DFT results

compound	symmetry	method	CIE L*	CIELAB a*	b* value	metric chroma C*_ab
Y2Ta2GeSi	P4mm	DFT-r2SCAN	74	2	-1	2
La3Mg2Ag	Cmmm	DFT-r2SCAN	80	-2	2	3
Sc3Cu3GeSi2	P-62m	DFT-r2SCAN	75	0.00	1	1
Ba3AuIn3Ge2	P-62m	DFT-r2SCAN	80	5	-2	5
MnFe4Ru	F-43m	DFT-r2SCAN	80	0.00	-1	1
HfTiSbAs	P-3m1	DFT-r2SCAN	74	3	0.00	3
ScZrIr6	P4/mmm	DFT-r2SCAN	81	-1	10	10
MgIrPdSn	F-43m	DFT-r2SCAN	72	2	12	12
Y8Ge3BiTe4	R-3m	r2SCAN+rVV10	67	2	5	5
WNi9In2	P4/mmm	DFT-r2SCAN	82	1	-1	2
Ca2RuO4	I4/mmm	DFT-r2SCAN	49	-10	-4	11
YScZnGa	F-43m	DFT-r2SCAN	79	0.00	4	4